Computed values

With HSE03, we obtain for Mg₃Zn₂CdCl₆ (space group C2/m) (remark: doubtful: it includes the strain energy of another functional's geometry) an energy of mixing from MgCdCl2 and MgZnCl2 in the R-3m structure of -2.092 meV/atom.